Ag2In2GeS6 (Cc)
functional: the study of doping limits (r2SCAN, against HSE06's band edges)
n-type doping limit below the conduction band minimum: 0.18 eV
p-type dopability limit above the valence band edge: 0.70 eV

wurtzite ZnS (P63mc)
functional: the study of doping limits (r2SCAN, against HSE06's band edges)
n-type doping limit below the conduction band minimum: 0.20 eV
p-type dopability limit above the valence band edge: -0.44 eV

Sr2Sb2O5 (P21/m)
functional: the study of doping limits (r2SCAN, against HSE06's band edges)
n-type doping limit below the conduction band minimum: 0.26 eV

CdGa2SiAs4 (I-42m)
functional: the study of doping limits (r2SCAN, against HSE06's band edges)
n-type doping limit below the conduction band minimum: 0.20 eV
p-type dopability limit above the valence band edge: 0.22 eV

Ho2O2Se (P-3m1)
functional: the study of doping limits (r2SCAN, against HSE06's band edges)
n-type doping limit below the conduction band minimum: -0.56 eV
p-type dopability limit above the valence band edge: -0.54 eV

rock-salt SnTe (Fm-3m)
functional: the study of doping limits (r2SCAN+rVV10, against HSE06's band edges)
n-type doping limit below the conduction band minimum: 0.335 eV

SrTm2O4 (Pnma)
functional: the study of doping limits (r2SCAN+rVV10, against HSE06's band edges)
n-type doping limit below the conduction band minimum: 0.19 eV
p-type dopability limit above the valence band edge: 0.36 eV

tetragonal Na3PS4 (P-421c)
functional: the study of doping limits (r2SCAN, against HSE06's band edges)
n-type doping limit below the conduction band minimum: 1.10 eV